{"compound": "interstitial hydrogen close to the interface of SiO₂ with the (11-20) face of 4H-SiC", "system": "amorphous SiO₂ layer, 0.1 Å away from interface 1, bonded to 1 carbon when the charge is +1 and to 2 silicon when it is -1", "method": "HSE06", "remark": "one site in one model; shallow levels aren't counted; its depth differs with its charge", "equilibrium defect charge at EF − EV = 0, referenced to the 4H-SiC valence band [e]": 1, "equilibrium charge state at EF = EC in 4H-SiC [e]": -1}